{"formula": "amorphous InGaZnO4 (a-InGaZnO4)", "case": "O atom (bonded to 1 In, 2 Ga and 1 Zn; to 2 Ga and 1 Zn without the defect; 3.25 Å from the defect) at an O vacancy (charge +2; the missing O was bonded to 1 In, 2 Ga and 1 Zn; nearest metals In at 2.3 Å, Zn at 2.3 Å, Ga at 2.4 Å, Ga at 2.7 Å and Ga at 2.9 Å)", "xc": "r²SCAN", "remark": "such values missed their lab check; a learned potential made the glass; includes a lasting rearrangement of the glass", "quadrupole coupling C_Q of ¹⁷O [MHz]": 2.65, "field-gradient asymmetry η": 0.83}